Formula  Case  Method  Remark  Result
hydrogen segregated at the Cu(111)∥N-terminated wz-AlN(000-1) coincidence interface  substituting on the most compressed Cu site, one solute atom per 0.72 nm², matched at 13:9 surface cells, rotated by 13.9°, AlN strained by -2.2% and -2.2%  r²SCAN  not checked against measurements; an idealized interface, with no sites tried inside the AlN; the cell's two interfaces act on each other across the thin layer; the solute relaxes over 1 Å off that site  E_seg vs. interstitial solute in bulk Cu (E_seg < 0: segregation favored) 0.72 eV
B at the Cu/TaN coincidence phase boundary, (111) plane of Cu against the Ta-terminated (0001) plane of WC-type TaN  substituting for Cu 1.1 Å from the interface plane, one solute atom per 0.66 nm², matched at 4:3 surface cells, rotated by 30°, TaN strained by -0.6% and -0.6%  r²SCAN  not checked against measurements; an idealized interface, with no sites tried inside the TaN  E_seg vs. interstitial solute in bulk Cu (E_seg < 0: segregation favored) -1.26 eV
O impurity at the coincidence interface of (111)-oriented Cu and (110)-oriented W  one solute atom per 1.11 nm², matched at 10:8 surface cells, rotated by 5.3°, W strained by -0.3% and -2.3%  RPBE  not checked against measurements; an idealized interface, with no sites tried inside the W  minimum segregation energy over all sites, relative to an interstitial site in bulk Cu (negative if bound) -1.56 eV